Compound, Theory, Remark, Result
"crystalline Hf3TaC4 in contact with a-Al2O3, interfacial oxygen 4.5 nm⁻²", DFT (r2SCAN), a learned potential made the glass; this method failed its lab check, effective work function 3.707 eV
InAs(110) covered by PtSi(100), r2SCAN+rVV10 with HSE06 band edges, this method failed a lab check: a barrier's change between two metals on one substrate, electron injection barrier -0.20 eV; hole injection barrier 0.49 eV